Calculated properties

Task: estimate the DFT-r2SCAN result for a dilute Ba_{Ti} center in Ti4BN2 (space group Cmcm, orthorhombic).
Answer: enthalpy of solution at saturation 7.07 eV and volume change ΔV 16.9 Å³ per solute atom

Task: estimate the DFT-r2SCAN result for a dilute As solute in Hf2Si (space group I4/mcm) (remark: it replaces Si).
Answer: enthalpy of solution at saturation -0.12 eV and volume change ΔV 0.8 Å³ per solute atom

Task: estimate the DFT-r2SCAN result for the dilute limit of Ir doping in La10Si8O3 (space group P6/mmm, hexagonal) (remark: it replaces Si).
Answer: enthalpy of solution at saturation 0.31 eV and volume change ΔV 0.3 Å³ per solute atom

Q: What does DFT-r2SCAN give for the dilute limit of Te doping in vanadium carbide (V2C) (space group P-3m1, trigonal) (remark: it replaces V)?
A: The enthalpy of solution at saturation is 5.29 eV and the volume change ΔV is 7.7 Å³ per solute atom.

Task: estimate the DFT-r2SCAN result for the dilute limit of Al doping in La6Pd13Zn4 intermetallic (space group Im-3m, cubic) (remark: it replaces Zn).
Answer: enthalpy of solution at saturation -0.06 eV and volume change ΔV 0.8 Å³ per solute atom

Q: What does DFT-r2SCAN give for the dilute limit of Au doping in CrB-type VB (remark: it replaces V)?
A: The enthalpy of solution at saturation is 3.71 eV and the volume change ΔV is 5.6 Å³ per solute atom.

Q: What does DFT-r2SCAN give for the dilute limit of Si doping in Y3Mg7Ru intermetallic (space group P63/mmc, hexagonal) (remark: it replaces Ru)?
A: The enthalpy of solution at saturation is 0.85 eV and the volume change ΔV is -0.1 Å³ per solute atom.

Q: What does DFT-r2SCAN give for the dilute limit of Pt doping in magnesium palladium phosphide (MgPd5P) (space group P4/mmm, tetragonal) (remark: it replaces Pd)?
A: The enthalpy of solution at saturation is -0.06 eV and the volume change ΔV is 0.2 Å³ per solute atom.

Task: estimate the DFT-r2SCAN result for the dilute limit of Si doping in velikite (SnHgCu2S4) (remark: it replaces Sn).
Answer: enthalpy of solution at saturation 0.16 eV and volume change ΔV -16.4 Å³ per solute atom

Q: What does r2SCAN+rVV10 give for the dilute limit of Al doping in merenskyite (PdTe2) (remark: it replaces Pd)?
A: The enthalpy of solution at saturation is 0.27 eV and the volume change ΔV is 2.1 Å³ per solute atom.

Q: What does DFT-r2SCAN give for the dilute limit of Cu doping in calcium vanadium antimonide (CaV3Sb4) (space group Fmmm, orthorhombic) (remark: it replaces V)?
A: The enthalpy of solution at saturation is 0.41 eV and the volume change ΔV is 1.2 Å³ per solute atom.

Q: What does DFT-r2SCAN give for a dilute B_{Si} center in hafnium copper silicide (Hf3Cu4Si2) (space group P-62m, hexagonal)?
A: The enthalpy of solution at saturation is 0.72 eV and the volume change ΔV is -7.9 Å³ per solute atom.

Task: estimate the DFT-r2SCAN result for the dilute limit of Si doping in Al2Ti5C3 MAX phase (remark: it replaces Al).
Answer: enthalpy of solution at saturation 0.49 eV and volume change ΔV -3.8 Å³ per solute atom

Q: What does DFT-r2SCAN give for the dilute limit of Te doping in anti-CdI2-type Ag2F (remark: it replaces Ag)?
A: The enthalpy of solution at saturation is 1.28 eV and the volume change ΔV is 12.3 Å³ per solute atom.

Task: estimate the DFT-r2SCAN result for the dilute limit of S doping in CsCl-type RuSi (space group Pm-3m, cubic) (remark: it replaces Si).
Answer: enthalpy of solution at saturation 2.39 eV and volume change ΔV 2.2 Å³ per solute atom

Q: What does DFT-r2SCAN give for the dilute limit of Ta doping in low-temperature Al11Mn4 (remark: it replaces Mn)?
A: The enthalpy of solution at saturation is 1.23 eV and the volume change ΔV is 16.4 Å³ per solute atom.

Task: estimate the DFT-r2SCAN result for the dilute limit of Al doping in strontium rhodium oxide (Sr2RhO4) (space group I4/mmm, tetragonal) (remark: it replaces Rh).
Answer: enthalpy of solution at saturation -0.02 eV and volume change ΔV -7.0 Å³ per solute atom

Task: estimate the DFT-r2SCAN result for the dilute limit of Cu doping in 3R-CaSi2 (remark: it replaces Si).
Answer: enthalpy of solution at saturation 1.99 eV, volume change ΔV 4.4 Å³ per solute atom and strongest solute–vacancy binding energy among neighboring sites 0.66 eV

Q: What does DFT-r2SCAN give for the dilute limit of P doping in cobalt germanide (Co2Ge) (space group Pnma, orthorhombic) (remark: it replaces Ge)?
A: The enthalpy of solution at saturation is 0.21 eV and the volume change ΔV is -3.2 Å³ per solute atom.

Q: What does DFT-r2SCAN give for the dilute limit of Al doping in TiBi2 intermetallic (space group Fddd, orthorhombic) (remark: it replaces Bi)?
A: The enthalpy of solution at saturation is 0.66 eV and the volume change ΔV is -9.1 Å³ per solute atom.

Q: What does DFT-r2SCAN give for the dilute limit of Ga doping in hafnium germanide (Hf5Ge3) (space group P63/mcm, hexagonal) (remark: it replaces Ge)?
A: The enthalpy of solution at saturation is 0.01 eV and the volume change ΔV is 1.0 Å³ per solute atom.

Task: estimate the DFT-r2SCAN result for a dilute Te solute in C49 TiSi2 (space group Cmcm) (remark: it replaces Si).
Answer: enthalpy of solution at saturation 2.76 eV and volume change ΔV 12.8 Å³ per solute atom

Task: estimate the DFT-r2SCAN result for a dilute B_{Ge} center in scandium germanide (Sc5Ge4) (space group Pnma, orthorhombic).
Answer: enthalpy of solution at saturation 1.85 eV and volume change ΔV -13.5 Å³ per solute atom

Q: What does DFT-r2SCAN give for the dilute limit of Sr doping in yttrium bismuth oxide (Y2BiO2) (space group I4/mmm, tetragonal) (remark: it replaces Y)?
A: The enthalpy of solution at saturation is 0.81 eV and the volume change ΔV is 11.8 Å³ per solute atom.

Task: estimate the DFT-r2SCAN result for the dilute limit of Si doping in strontium copper oxide (Sr2Cu2O5) (space group Pbam, orthorhombic) (remark: it replaces Cu).
Answer: enthalpy of solution at saturation 1.18 eV and volume change ΔV 8.6 Å³ per solute atom

Q: What does DFT-r2SCAN give for a dilute Cr solute in W2C (space group P-31m) (remark: it replaces W)?
A: The enthalpy of solution at saturation is -0.05 eV, the volume change ΔV is -2.0 Å³ per solute atom and the solute magnetic moment is 2.0 Bohr magnetons.

Task: estimate the DFT-r2SCAN result for a dilute Cu solute in Ba2IrO4 (space group I4/mmm) (remark: it replaces Ir).
Answer: enthalpy of solution at saturation -0.25 eV, volume change ΔV 2.7 Å³ per solute atom and solute magnetic moment 0.7 Bohr magnetons

Q: What does DFT-r2SCAN give for the dilute limit of W doping in C40 TaGe2 (remark: it replaces Ta)?
A: The enthalpy of solution at saturation is 0.55 eV and the volume change ΔV is -2.7 Å³ per solute atom.

Q: What does DFT-r2SCAN give for a dilute B_{Si} center in α-MoSi2 (space group I4/mmm, tetragonal)?
A: The enthalpy of solution at saturation is 1.66 eV and the volume change ΔV is -5.3 Å³ per solute atom.

Task: estimate the DFT-r2SCAN result for a dilute Si solute in CaGaN (space group P4/nmm) (remark: it replaces Ga).
Answer: enthalpy of solution at saturation 1.84 eV and volume change ΔV -3.2 Å³ per solute atom

Q: What does DFT-r2SCAN give for the dilute limit of Pd doping in Mn2CoAl intermetallic (space group F-43m, cubic) (remark: it replaces Mn)?
A: The enthalpy of solution at saturation is 0.54 eV, the volume change ΔV is 6.1 Å³ per solute atom and the solute magnetic moment is 0.3 Bohr magnetons.

Q: What does DFT-r2SCAN give for the dilute limit of Cu doping in bismuth iridium oxide (Bi2Ir2O7) (space group Fd-3m, cubic) (remark: it replaces Bi)?
A: The enthalpy of solution at saturation is -0.48 eV and the volume change ΔV is -9.2 Å³ per solute atom.